Computed values

When NbPI (P-6m2) (under 1.5 GPa) is calculated with rev-vdW-DF2, the a is 3.498 Å, the c is 12.56 Å, the theoretical density is 6.259 g/cm3, the ⟨dNN⟩ is 2.674 Å, the minimum first-shell coordination distance d_min of I is 2.832 Å and the distance from iodine to the furthest atom in its first coordination sphere is 2.832 Å.
When CsSnBrI2 perovskite (P4/mmm) (+0.75% equibiaxial strain in (001)) is calculated with rev-vdW-DF2, the V/N is 47.0 Å³/atom.